Computed values

formula; space group; case; method; remark; C_Q(⁶⁷Zn) [MHz]; Voronoi spin population of the atom [electrons]
wurtzite zinc(II) oxide; -; Co replacing Zn (Co_Zn), charge 0, spin 3/2, about C3v symmetry, nucleus: Zn with 4 O at 1.97 to 1.98 Å, 3.21 Å from the atom with the most spin, mean of 3 alike; PBEsol on HSE06 geometries; not a gapped ground state in this method; 1.84; 0.002
indium gallium zinc oxide; P2/m; Zn on the In site (Zn_In), Ga and Zn ordered in rows, charge +1, spin 1, on the In site with 6 O at a mean 2.19 Å, about Cs symmetry, nucleus: Zn with 6 O at 2.05 to 2.24 Å, part of the defect, 2.09 Å from the atom with the most spin; r2SCAN on HSE06 geometries; -; 11.2; 0.068